Computed values

## MnRh (Pm-3m), spins 120° spiral
AM05 results
D(E) averaged from about 0.4 eV below to about 0.4 eV above EF: 0.980 states/eV per atom
highest spin magnetic moment among all atomic sites: 3.429 Bohr magnetons
relative total energy (ferromagnetic start = 0): -5.809 meV per Mn atom
lab value: MnRh (tetragonal CuAu (L1_0) type, P4/mmm): ordered moment = 2.3 μB (for Mn, 77 K, neutron diffraction)

## intermetallic Ru2In3Pb (No. 53)
DFT (r2SCAN) results
D(E) averaged from about 0.4 eV below to about 0.4 eV above EF: 0.548 states/eV per atom
configurational energy (Fmmm ordering taken as zero): 2.581 meV atom⁻¹

## RuZr5N5 (ruthenium zirconium nitride) (No. 12), uniaxial strain ε = -1.5% along [100]
rMS-RPBEl results
D(E) averaged from about 0.4 eV below to about 0.4 eV above EF: 0.516 states/eV per atom

## ZrRhP (zirconium rhodium phosphide) (No. 62)
optB86b-vdW results
D(E) averaged from about 0.4 eV below to about 0.4 eV above EF: 0.274 states/eV per atom

## Ge2BiO3 (No. 12)
revTPSS results
D(E) averaged from about 0.4 eV below to about 0.4 eV above EF: 0.192 states/eV per atom

## intermetallic Cu3IrZn8 (No. 221)
DFT (r2SCAN) results
D(E) averaged from about 0.4 eV below to about 0.4 eV above EF: 0.354 states/eV per atom

## intermetallic Sc6Ru4FeCo (No. 123), under uniaxial strain of +3% in the [100] direction, other dimensions fixed
PBEsol+SOC results
D(E) averaged from about 0.4 eV below to about 0.4 eV above EF: 0.930 states/eV per atom
highest spin magnetic moment among all atomic sites: 1.937 Bohr magnetons
largest single-atom μ_orb (magnitude): 0.087 Bohr magnetons

## intermetallic Hf3ZrRu4 (No. 69)
DFT (PBEsol) results
D(E) averaged from about 0.4 eV below to about 0.4 eV above EF: 0.304 states/eV per atom
Γ-point frequency of the computational cell's topmost phonon branch: 220.6 cm^-1
configurational energy (Pmmm ordering taken as zero): 0.122 meV atom⁻¹

## GaBiSe2 (gallium bismuth selenide) (No. 15)
DFT (PBEsol) results
D(E) averaged from about 0.4 eV below to about 0.4 eV above EF: 0.178 states/eV per atom

## Sc6Ru4CuAu (I4/mmm), +4.5% shear strain between [100] and [001]
r2SCAN-L results
D(E) averaged from about 0.4 eV below to about 0.4 eV above EF: 0.496 states/eV per atom

## LaCu3O4 (lanthanum copper oxide) (No. 223), under 12 GPa pressure
DFT (PBEsol) results
D(E) averaged from about 0.4 eV below to about 0.4 eV above EF: 0.382 states/eV per atom

## HfV2SnS8 (hafnium vanadium tin sulfide) (No. 10), using the TiV2SnS8 cell parameters
rVV10 results
D(E) averaged from about 0.4 eV below to about 0.4 eV above EF: 0.508 states/eV per atom
electron spin polarization in an energy window around EF: 65.51 %
modulus of rigidity (Hill average): 27.55 GPa
E_VRH: 69.97 GPa
highest spin magnetic moment among all atomic sites: 1.049 Bohr magnetons
Poisson's ratio (Hill): 0.270

## intermetallic CoIn2 (No. 70), under 7.5 GPa pressure
DFT (r2SCAN) results
D(E) averaged from about 0.4 eV below to about 0.4 eV above EF: 0.819 states/eV per atom

## PbCuSiP3 (No. 8)
WC results
D(E) averaged from about 0.4 eV below to about 0.4 eV above EF: 0.235 states/eV per atom

## intermetallic Zr6VCrMn8 (No. 139)
DFT (PBEsol) results
remark: doubtful
D(E) averaged from about 0.4 eV below to about 0.4 eV above EF: 1.057 states/eV per atom
electron spin polarization in an energy window around EF: -29.02 %
modulus of rigidity (Hill average): 55.30 GPa
E_VRH: 148.7 GPa
elastic modulus C11: 225.8 GPa
elastic modulus C12: 147.0 GPa

## intermetallic HfMnRhRu (No. 111)
DFT (PBEsol) results
D(E) averaged from about 0.4 eV below to about 0.4 eV above EF: 0.600 states/eV per atom
electron spin polarization in an energy window around EF: 56.56 %
highest spin magnetic moment among all atomic sites: 3.602 Bohr magnetons

## Fe13Ge3 (iron germanide) (No. 221), uniaxial strain ε = -1.5% along [110]
HSEsol results
D(E) averaged from about 0.4 eV below to about 0.4 eV above EF: 0.344 states/eV per atom
electron spin polarization in an energy window around EF: -31.98 %
highest spin magnetic moment among all atomic sites: 3.061 Bohr magnetons

## V5Rh6Ni (Immm), -3% uniaxial strain along [100]
r2SCAN+rVV10 results
D(E) averaged from about 0.4 eV below to about 0.4 eV above EF: 0.938 states/eV per atom

## Ru4Nb4CN3 (No. 107)
hybrid DFT (HSE06) results
D(E) averaged from about 0.4 eV below to about 0.4 eV above EF: 0.356 states/eV per atom

## Ni6Sc4SiGe (No. 164), under uniaxial strain of +1.6% in the [11-20] direction, other dimensions fixed
DFT (PBEsol) results
D(E) averaged from about 0.4 eV below to about 0.4 eV above EF: 0.634 states/eV per atom
strain energy per atom: 2.886 meV atom⁻¹
σ_uniaxial (tensile > 0): 4.151 GPa

## Ba3FeSn2O9 (barium iron tin oxide) (No. 164), uniaxial strain ε = -0.8% along [11-20]
DFT (r2SCAN) results
D(E) averaged from about 0.4 eV below to about 0.4 eV above EF: 0.106 states/eV per atom
electron spin polarization in an energy window around EF: 84.30 %
highest spin magnetic moment among all atomic sites: 3.510 Bohr magnetons
strain energy per atom: 0.602 meV atom⁻¹
σ_uniaxial (tensile > 0): -1.600 GPa

## ZrTi3B2 (zirconium titanium boride) (No. 2)
DFT (PBEsol) results
D(E) averaged from about 0.4 eV below to about 0.4 eV above EF: 0.770 states/eV per atom
Γ-point frequency of the computational cell's topmost phonon branch: 761.7 cm^-1
configurational energy (Cm ordering taken as zero): -29.80 meV atom⁻¹

## Ta3WTi2C6 (tantalum tungsten titanium carbide) (No. 164)
vdW-DF3-opt1 results
D(E) averaged from about 0.4 eV below to about 0.4 eV above EF: 0.330 states/eV per atom

## La3CeCu2O8 (Amm2), at 4 GPa
BEEF-vdW results
remark: doubtful: the average over energy may be far from the value at the Fermi level itself, and can even change the other way
D(E) averaged from about 0.4 eV below to about 0.4 eV above EF: 0.774 states/eV per atom